r2SCAN+U+rVV10 predicts that Na2Mn2(C2O4)(SO3)2·2H2O (#15) has a C46 of -7.8 GPa.

DFT-r2SCAN predicts that La5Pd (#65) has a 5d orbital population per La atom (occupied states) of 2.2, a normalized first moment of the occupied La 5d projected density of states about EF of -1.02 eV, a 4f orbital population per La atom (occupied states) of 0.1, a normalized first moment of the occupied La 4f projected density of states about EF of -0.90 eV, a 4d orbital population per Pd atom (occupied states) of 9.2 and a normalized first moment of the occupied Pd 4d projected density of states about EF of -3.34 eV.